RbCdSbBr5Cl in P1, triclinic; PBEsol (remark: doubtful); conduction-band effective mass 1.07 m0
tetragonal ordered K$_{0.25}$Rb$_{0.75}$AgSe in I4mm; r²SCAN; conduction-band effective mass 0.19 m0
monoclinic ordered AgAl$_{0.5}$Ga$_{0.5}$SeTe in C2; PBEsol; conduction-band effective mass 0.08 m0
orthorhombic Bi$_{4}$TeSO$_{12}$ in C222; r²SCAN+D3(BJ)-ATM; conduction-band effective mass 0.64 m0